Calculated properties

Calculations on In3Na3Se8U (space group R-3m) with r2SCAN+rVV10 yield a formation energy per atom of -1.1 eV atom⁻¹.
Calculations on GaNiPd (space group P4/nmm) with DFT (r2SCAN) yield an electron occupation of the 4p subshell per gallium atom of 2.3 and a DOS-weighted average of E − E_F over occupied Ga 4p states of -3.61 eV.
With DFT (r2SCAN), we obtain for InS6Zr3 (space group P2_1/m) a minimum zirconium–sulfur bond distance d_min of 2.52 Å and a minimum indium–sulfur bond distance d_min of 2.93 Å.
Calculations on Mg2O8OsPu (space group Cmmm) with DFT (r2SCAN) yield a volume of 12 Å³ per atom.
Calculations on EuHO5S (space group P2_1/c) with hybrid DFT (HSE06) yield a calculated minimum direct band gap of 3.07 eV.
With r2SCAN+rVV10, we obtain for Y5Sb2 (space group C2/c) an Y-site μ_spin magnitude (incl. SOC) of 0.22 μ_B and a total spin moment M_spin with spin–orbit coupling (SOC) of 2.55 μB per formula unit.
With r2SCAN+rVV10, we obtain for AsGeSe (space group Pnna) a shear modulus of 17.2 GPa, an elastic modulus of 42.8 GPa, a Poisson's ratio (μ) of 0.24, a mass density of 4.88 g/cm3, a hydrostatic bulk modulus of 22.3 GPa and a universal anisotropic index of 2.9. Measurements on AsGeSe (Pnna) find a density of 5.03 g/cm³ (X-ray density, X-ray diffraction).
With r2SCAN+rVV10, we obtain for In2Te8Zn5 (space group I-4m2) an elastic constant C11 of 75.4 GPa, an elastic constant C12 of 16.9 GPa, an elastic constant C13 of 32.5 GPa, an elastic constant C33 of 58.8 GPa, an elastic constant C44 of 28.5 GPa and an elastic constant C66 of 13.2 GPa.
Calculations on Cu2Pd3Sr (space group P6/mmm) with DFT (r2SCAN) yield a formation energy per atom of -0.4 eV atom⁻¹.
With r2SCAN+U, we obtain for F4GeNi (space group Pmn2_1) an energy above hull (E_hull) of 173 meV atom⁻¹ and a mass density of 3.78 g/cm3.
With DFT (r2SCAN), we obtain for BaGaAl (space group P4/nmm) an ε_2^inter(3 eV) of 18 and an ε_2^inter(5 eV) of 4.7.
Calculations on FeOF (space group P21) with r2SCAN+U yield an average partial charge on iron by Bader partitioning of 1.99 e, an average partial charge on oxygen by Bader partitioning of -1.20 e and an average partial charge on fluorine by Bader partitioning of -0.79 e.
Calculations on Hf2Pt9Ga (space group P4/mmm) with DFT (r2SCAN) yield an average interband ε₂ between 800 and 2500 nm of 23.
With r2SCAN+rVV10, we obtain for BiLa4PTe2 (space group P2/m) a Fermi-level DOS including spin-orbit effects of 0.48 per eV per atom.
With DFT (r2SCAN), we obtain for As4Ca2MgNi3 (space group P-4m2) (remark: metallic, and in good metals electrons carry most of the heat) a K/G of 2.24, a longitudinal wave velocity of 5.13 km/s, a transverse speed of sound of 2.71 km/s, a mean sound velocity v_m of 3.03 km/s, a Debye temperature (Θ_D) of 348 K and a κ_min of 0.87 W/mK.
With DFT (r2SCAN), we obtain for Ga16Pd7Zr6 (space group Fm-3m) an ε_2^inter(0.5 eV) of 31, an ε_2^inter(0.75 eV) of 27, an ε_2^inter(1 eV) of 35, an ε_2^inter(1.25 eV) of 39, an ε_2^inter(1.5 eV) of 31 and an ε_2^inter(2 eV) of 25.
Calculations on La2Mg9Sr (space group R-3m) with DFT (r2SCAN) yield a ρλ along the worst axis of 21.2 ×10⁻¹⁶ Ω m².
With r2SCAN+U, we obtain for CrLuO2 (space group P2/c) a formation energy per atom of -2.7 eV atom⁻¹.
Calculations on CrF6Hf (space group I4/mmm) with r2SCAN+U yield a Hf quadrupolar coupling constant C_Q (absolute value) of 1348 MHz and a highest nuclear quadrupole resonance frequency of hafnium of 289 MHz.
With DFT (r2SCAN), we obtain for Lu2NS (space group P6_3/mmc) a mean Bader basin volume V_Bader of Lu of 13.3 Å3, a mean Bader basin volume V_Bader of N of 15.3 Å3 and a mean Bader basin volume V_Bader of S of 23.1 Å3.
With r2SCAN+U, we obtain for Ce4RhBr5 (space group C2/m) an average partial charge on cerium by Bader partitioning of 1.44 e, an average partial charge on rhodium by Bader partitioning of -1.96 e and an average partial charge on bromine by Bader partitioning of -0.76 e.
Calculations on F9Li4Zn2 (space group P-3c1) with DFT (r2SCAN) yield an orbital-resolved DOS at E_F for Zn 3d (eV⁻¹ per Zn atom) of 1.15 and an orbital-resolved DOS at E_F for F 2p (eV⁻¹ per F atom) of 0.68.
With DFT (r2SCAN), we obtain for Ba2O6SrW (space group C2/m) a CBM effective mass of 0.89 m0.
With DFT (r2SCAN), we obtain for In4LaMgPd2 (space group Amm2) an electron occupation of the 5d subshell per lanthanum atom of 2.2, a DOS-weighted average of E − E_F over occupied La 5d states of -2.64 eV, an electron occupation of the 4f subshell per lanthanum atom of 0.2, a DOS-weighted average of E − E_F over occupied La 4f states of -1.93 eV, an electron occupation of the 4d subshell per palladium atom of 9.3 and a DOS-weighted average of E − E_F over occupied Pd 4d states of -3.50 eV.